Computed values

We ran MACE-MPA-0 (machine-learned potential) on La3YAs4 [Cmmm] and found that its bulk modulus B0 is 64 GPa.

We ran DFT (PBEsol) on AlGa2PBi2 [I-4m2] and found that its bulk modulus B0 is 51 GPa.

When SrMg2PtPb [I4mm] is calculated with HSE06 hybrid DFT, the bulk modulus B0 is 50 GPa.

We ran PET-OMAD-S (machine-learned potential) on BaCa4O5 [C2/m] and found that its bulk modulus B0 is 93 GPa.

When ZrVMo [P3m1] is calculated with DFT (PBEsol), the bulk modulus B0 is 165 GPa.

When SiSnO4 [P21/c] is calculated with PET-OMAD-S (machine-learned potential), the bulk modulus B0 is 222 GPa.

We ran PET-OMAD-S (machine-learned potential) on NbW2CN2 [Amm2] and found that its bulk modulus B0 is 342 GPa.

We ran PET-MAD-S 1.6 (machine-learned potential) on K2CdTe2 [Ibam] and found that its bulk modulus B0 is 17 GPa.

When Sc6AsPS4 [C2/m] is calculated with DFT (PBEsol), the bulk modulus B0 is 104 GPa.

When YAlO2S [P4mm] is calculated with HISS, the bulk modulus B0 is 135 GPa.

When Ti8MgCd3 [C2/m] is calculated with r2SCAN meta-GGA, the bulk modulus B0 is 93 GPa.

When CsBaGaCl6 [P312] is calculated with DFT (PBEsol), the bulk modulus B0 is 13 GPa.

We ran PET-OMAD-S (machine-learned potential) on Cs4Ba3SrBi4 [I-42m] and found that its bulk modulus B0 is 12 GPa.

When InGaNBi [Pm] is calculated with PET-OMat-S (machine-learned potential), the bulk modulus B0 is 43 GPa.

We ran DFT (PBEsol) on InGaAl3N5 [R3m] and found that its bulk modulus B0 is 181 GPa.

When Hf3ZrAu4Al4 [Imm2] is calculated with MACE-MPA-0 (machine-learned potential), the bulk modulus B0 is 132 GPa.